At the PET-OMat-S+D3(BJ) (machine-learned potential) level, Al4SSe5 in Cm shows a bulk modulus of 37 GPa.
At the DFT-r2SCAN level, rhombohedral KNbO3 in R3m shows a bulk modulus of 125 GPa. In the lab, KNbO3 (perovskite, Amm2) shows a bulk modulus of 138 GPa.
According to PET-OMat-S (machine-learned potential), Au2Ga2Sb in P6_3/mmc has a bulk modulus of 74 GPa.
According to PET-OMat-S (machine-learned potential), NaCl-type uranium monobismuthide has a bulk modulus of 53 GPa.
At the EAM (force field) level, Ta2W5 in R-3m shows a bulk modulus of 269 GPa.
At the MACE-MPA-0 (machine-learned potential) level, Co4Ni3Pt in R3m shows a bulk modulus of 202 GPa.
At the SevenNet-0+D3(BJ) (machine-learned potential) level, Cu4Ge2SSe5 in P1 shows a bulk modulus of 70 GPa.
According to DFT-r2SCAN, Ga2SrTe4 in Cccm has a bulk modulus of 26 GPa.